DFT results

PET-OMat-S (machine-learned potential) run on tetragonal MgNb2Si2 (space group P4/mbm) finished: lowest optical phonon at the zone centre (negative if imaginary) = 125.9 cm⁻¹